Calculated properties

Y6GeTe5 (space group C2/m, monoclinic); r²SCAN+rVV10; states at the Fermi level: 0.45 per eV per atom
Y2Ga2Al (space group P4/mbm, tetragonal); DFT (r2SCAN); absorption of a small sphere in water (400 to 700 nm): 14 μm²/μm³; absorption of a small sphere in water (700 to 1350 nm): 5.7 μm²/μm³
CsSbCl6 (space group C2/c, monoclinic); r²SCAN+rVV10; bulk modulus: 14 GPa
CoBPO4(OH)2 (space group P3_121, trigonal); r²SCAN+U; energy above hull: 0.0 meV/atom; density: 3.23 g/cm³
IrZnGa2 (space group Cmcm); DFT (r2SCAN); electrons per atom (filled shells, Ga 4p): 2.4; band centre from the Fermi level (filled shells, Ga 4p): -4.23 eV
ScNiRhGe3 (space group I4/mmm, tetragonal); DFT (r2SCAN); mean Bader basin volume (Sc): 11.7 Å³; mean Bader basin volume (Ni): 14.6 Å³; mean Bader basin volume (Rh): 18.3 Å³; mean Bader basin volume (Ge): 17.5 Å³
Ta3Mn (space group P4/mmm, tetragonal); DFT (r2SCAN); absorption of a small sphere in water (400 to 700 nm): 11 μm²/μm³; absorption of a small sphere in water (700 to 1350 nm): 4.6 μm²/μm³
Mg2Ir3PtGe4 (space group P-4m2, tetragonal); DFT (r2SCAN); field gradient Vzz (Mg): 1.05 ×10²¹ V/m²; field gradient's asymmetry (Mg): 0.01; quadrupole coupling size (Mg): 5.04 MHz; highest NQR line (Mg): 1.51 MHz
BaMgIn3 (space group I4mm); DFT (r2SCAN); absorption of a small sphere in water (400 to 700 nm): 13 μm²/μm³; absorption of a small sphere in water (700 to 1350 nm): 4.5 μm²/μm³
Sc7Ga2Te2 (space group Imm2); DFT (r2SCAN); volume: 22.8 Å³/atom
MnIn(BF4)F2 (space group C2, monoclinic); r²SCAN+U; quadrupole coupling size (In): 250 MHz; highest NQR line (In): 41.2 MHz; field gradient Vzz (B): 0.105 ×10²¹ V/m²; field gradient's asymmetry (B): 0.11; quadrupole coupling size (B): 0.103 MHz; highest NQR line (B): 0.051 MHz
NaY(SeO3)2 (space group Pna2_1, orthorhombic); DFT (r2SCAN); mean Bader basin volume (Na): 9.4 Å³; mean Bader basin volume (Y): 12.5 Å³; mean Bader basin volume (Se): 14.9 Å³; mean Bader basin volume (O): 15.9 Å³